PBEsol gives Ga2 Sc3 Zn1 (P4/mmm, No. 123) (remark: without LO-TO splitting) a top zone-centre optical mode of 232 cm⁻¹.
PET-OMAD-S+D3(BJ) (machine-learned potential) gives S5 Sb4 (P21, No. 4) an arithmetic mean of the Voigt and Reuss shear moduli of 14.02 GPa, a VRH-averaged elastic modulus E of 35.17 GPa and a Poisson's ratio (Voigt–Reuss–Hill average) of 0.255.
HSE06 gives Ca5 Se4 Te1 (I4/m, No. 87) a formation energy of -2.12 eV atom⁻¹.
r2SCAN predicts that Nb1 O4 W1 (Cmmm, No. 65) has a calculated energy band gap of 0.00 eV.